First-principles data

When β-Mo$_{2}$N(001) grown on SnSe(010) (Cmcm) is calculated with r²SCAN+rVV10, the shortest interatomic distance across the interface is 2.75 Å and the dipole-induced potential shift at the interface is 0.00 eV.
When fcc Ni(110) grown on α-Li$_{3}$N(10-10) is calculated with r²SCAN+rVV10, the shortest interatomic distance across the interface is 2.11 Å and the dipole-induced potential shift at the interface is 2.79 eV.
We ran r²SCAN+rVV10 on hexagonal HfB$_{2}$(10-11) grown on monoclinic Lu$_{2}$SiO$_{5}$(20-1) and found that its shortest interatomic distance across the interface is 2.03 Å and its dipole-induced potential shift at the interface is 0.66 eV.
We ran r²SCAN+rVV10 on P63/mmc V2AlC(0001) on Ima2 Ca2Al2O5(010) and found that its shortest interatomic distance across the interface is 2.03 Å and its dipole-induced potential shift at the interface is 1.47 eV.
When fcc Rh(111) grown on orthorhombic Sb$_{2}$Se$_{3}$(100) is calculated with r²SCAN+rVV10, the shortest interatomic distance across the interface is 2.34 Å and the dipole-induced potential shift at the interface is 0.15 eV.
We ran r²SCAN+rVV10 on hexagonal C(0001) grown on trigonal AlPO$_{4}$(0001) and found that its shortest interatomic distance across the interface is 3.07 Å and its dipole-induced potential shift at the interface is -0.08 eV.
When hexagonal WB$_{2}$(10-12) grown on rock-salt MgO(100) is calculated with r²SCAN+rVV10, the shortest interatomic distance across the interface is 2.12 Å and the dipole-induced potential shift at the interface is 1.73 eV.
We ran r²SCAN+rVV10 on Cmcm FeAl6(100) on Fm-3m Mg2Ge(110) and found that its shortest interatomic distance across the interface is 2.62 Å and its dipole-induced potential shift at the interface is 0.16 eV.
We ran r²SCAN+rVV10 on tetragonal W$_{5}$Si$_{3}$(100) grown on cubic K$_{2}$SnCl$_{6}$(100) and found that its shortest interatomic distance across the interface is 2.49 Å and its dipole-induced potential shift at the interface is 0.87 eV.
We ran r²SCAN+rVV10 on Pmmn CuTe(001) on I4/mmm SnF4(001) and found that its shortest interatomic distance across the interface is 3.18 Å and its dipole-induced potential shift at the interface is -2.22 eV.
We ran r²SCAN+rVV10 on tetragonal TiAl(110) grown on SiC(110) (F-43m) and found that its shortest interatomic distance across the interface is 2.06 Å and its dipole-induced potential shift at the interface is -0.82 eV.
When tetragonal Pt$_{3}$Ge(101) grown on rhombohedral YOF(0001) is calculated with r²SCAN+rVV10, the shortest interatomic distance across the interface is 2.14 Å and the dipole-induced potential shift at the interface is 0.79 eV.
When cubic CoSi$_{2}$(110) grown on monoclinic Zn$_{2}$V$_{2}$O$_{7}$(021) is calculated with r²SCAN+rVV10, the shortest interatomic distance across the interface is 1.72 Å and the dipole-induced potential shift at the interface is -0.74 eV.
When hexagonal V$_{2}$AlC(0001) grown on cubic NbRuSb(110) is calculated with r²SCAN+rVV10, the shortest interatomic distance across the interface is 2.51 Å and the dipole-induced potential shift at the interface is 0.81 eV.
We ran r²SCAN+rVV10 on trigonal Sb$_{2}$Te(0001) grown on aragonite-type LaBO$_{3}$(011) and found that its shortest interatomic distance across the interface is 3.07 Å and its dipole-induced potential shift at the interface is 0.46 eV.
When hexagonal NbAu$_{2}$(10-11) grown on hexagonal AlN(10-10) is calculated with r²SCAN+rVV10, the shortest interatomic distance across the interface is 2.16 Å and the dipole-induced potential shift at the interface is 0.62 eV.